formula  symmetry  system  functional  result
AgAl intermetallic  P4/mmm  -  revPBE  mean density of states in a window of roughly ±0.2 eV centred on E$_{F}$ 0.368 states/eV per atom; average band velocity magnitude at E$_{F}$ 9.142 10⁵ m/s
ReSnS$_{2}$Se$_{2}$  Cm  -  LDA  mean density of states in a window of roughly ±0.2 eV centred on E$_{F}$ 0.678 states/eV per atom; near-E$_{F}$ spin polarization 7.63 %; maximum spin magnetic moment on a single atom 0.591 μ_B
MoTiN (molybdenum titanium nitride)  Pmn2$_{1}$  -  PBE  mean density of states in a window of roughly ±0.2 eV centred on E$_{F}$ 0.551 states/eV per atom
HgAsSe2  R-3m  on the lattice of HgSbSe2  WC  mean density of states in a window of roughly ±0.2 eV centred on E$_{F}$ 0.476 states/eV per atom; average band velocity magnitude at E$_{F}$ 7.210 10⁵ m/s